Mn$_5$Al$_2$ [C2/m], pressure: 6 GPa | DFT-LDA | DOS near E$_F$ (about ±0.2 eV): 0.917 states/eV per atom
Au$_2$Ag$_5$ [C2/m] | OFR2 | DOS near E$_F$ (about ±0.2 eV): 0.259 states/eV per atom
CoNiCu$_4$ [P4/mmm] | TM | DOS near E$_F$ (about ±0.2 eV): 0.596 states/eV per atom | spin polarization near the Fermi level: -21.28 % | maximum spin magnetic moment on a single atom: 1.723 μB
W$_2$MoC$_2$Si [Cm] | BEEF-vdW | DOS near E$_F$ (about ±0.2 eV): 0.245 states/eV per atom
Sn$_2$GeSi [C2] | rev-vdW-DF2 | DOS near E$_F$ (about ±0.2 eV): 0.027 states/eV per atom
GeSn$_9$ [R3m] | r2SCAN meta-GGA | DOS near E$_F$ (about ±0.2 eV): 0.048 states/eV per atom
Au$_5$SiP [P4/mmm] | HSEsol | DOS near E$_F$ (about ±0.2 eV): 0.249 states/eV per atom
MgNi$_3$B [Pm$\bar{3}$m] | BLYP | DOS near E$_F$ (about ±0.2 eV): 0.747 states/eV per atom
BaCuGe$_3$ [I4mm] | HSE12s | DOS near E$_F$ (about ±0.2 eV): 0.179 states/eV per atom
InRuAs [P$\bar{6}$2m] | SCAN | DOS near E$_F$ (about ±0.2 eV): 0.611 states/eV per atom
ThSi2-type YSi2 [I41/amd], +1.5% uniaxial strain along [100] | HISS | DOS near E$_F$ (about ±0.2 eV): 0.289 states/eV per atom | energy difference ΔE with respect to the unstrained lattice: 0.617 meV per atom | uniaxial normal stress (compression negative): 0.595 GPa
SrCuGe3 [I4mm], on the lattice of SrPtGe3 | DFT (PBEsol) | DOS near E$_F$ (about ±0.2 eV): 0.250 states/eV per atom